DFT results

formula  symmetry  system  theory  remark  hole effective mass mh* harmonically averaged over directions [m0]
tetragonal BaS2  I4/mmm, tetragonal  -  PBE  -  1.017
rhombohedral LuScO3  R3m, rhombohedral  -  PBEsol  doubtful  0.887
In3AlN4  Pm  -  optB88-vdW  -  0.185
hexagonal CsCdBr3  P63/mmc, hexagonal  +1% uniaxial strain along [0001]  PBE  doubtful  0.951
orthorhombic Ca2SnTiO6  Pmm2, orthorhombic  -  LDA  -  1.661
cubic Zr3GeO8  P-43m, cubic  -  PBEsol+U  doubtful  2.551
RbLiF2  C2/c  +1.6% uniaxial strain along [100]  PBE+D3(BJ)  doubtful  6.512
ZnGaAlO4  Imma  -2.4% biaxial strain in the (001) plane  PBE+D3(BJ)  -  1.625